First-principles data

formula & symmetry & system & theory & remark & result \\
\hline
MgCa$_3$O$_4$ & Cmmm, #65 & - & DFT-HSE06 & - & calculated max. energy gap near E$_F$ 5.622 eV; calculated HOMO-LUMO energy gap ΔE$_{HL}$ 5.622 eV \\
Zn$_5$CdSSe$_5$ & Cm, #8 & point defect S$_\text{Se}$[0] (site 5 of 5), 36-atom supercell, referenced to the pure elements & DFT-PBEsol & - & E$_{form}$ -0.22 eV \\
V2Mo3Cr4 & P-3m1 & (10-10) surface, 14.5 Å film & HSEsol & doubtful: it includes the strain energy of another functional's geometry & surface energy γ 3.70 J/m^2 \\
Mg2Si & Fm-3m & Pt substituting for Mg, 1 in 16 & PET-OMat-S (machine-learned potential) & - & substitutional energy -0.17 eV \\
rhombohedral I$_6$KNa$_2$Sc & R3 & neutral I vacancy (site 2 of 2), 30-atom supercell & DFT-PBEsol & - & total magnetization of the cell 1 μB; max. atomic spin moment m$_s$ 0.460 μB \\
Ga$_{11}$GeSe$_6$S$_6$ & P3, #143 & long dopant–dopant distance & r2SCAN+D3(BJ) & - & calculated max. energy gap near E$_F$ 0.656 eV; calculated HOMO-LUMO energy gap ΔE$_{HL}$ 0.656 eV \\
ordered Hf$_{0.5}$Zr$_{0.5}$B$_2$ & P6/mmm, #191 & (11$\bar{2}$0) facet, d$_{slab}$ = 9.4 Å & DFT-PBEsol & - & electronic density of states near the Fermi level (within about 0.2 eV) 0.457 states/eV per atom \\
Rh$_4$Mo & I4/m, #87 & - & r2SCAN-L & doubtful: it includes the strain energy of another functional's geometry & formation energy per atom -0.12 eV atom⁻¹ \\